DFT results

Within r2SCAN+rVV10, triclinic C11H9Cl2NO6 [P-1, no. 2] is found to have a shortest H–O bond length of 0.97 angstrom, a shortest H–N bond length of 1.04 angstrom, a shortest C–H bond length of 1.08 angstrom, a shortest C–O bond length of 1.22 angstrom, a shortest C–C bond length of 1.36 angstrom and a shortest C–Cl bond length of 1.72 angstrom.
Within r2SCAN, orthorhombic Ti8Ir7Al15 [Imm2, no. 44] is found to have a shortest Ir–Al bond length of 2.49 angstrom, a shortest Ti–Ir bond length of 2.55 angstrom and a shortest Ti–Al bond length of 2.57 angstrom.